Calculated properties

Crystal, Symmetry, Theory, Remark, Highest zone-center phonon [cm⁻¹]
AgMg2GaS4, I-42m, r2SCAN meta-GGA, without LO-TO splitting, 356
La4As2O3S6, Iba2, r2SCAN meta-GGA, without LO-TO splitting, 496